[DFT-r2SCAN] TaAu5 (Amm2): theoretical band gap = 0.00 eV
[GAM] Ni3 Ti1 Zn2(110) (P4/mmm, no. 123), 3.8 Å slab: theoretical band gap = 0.00 eV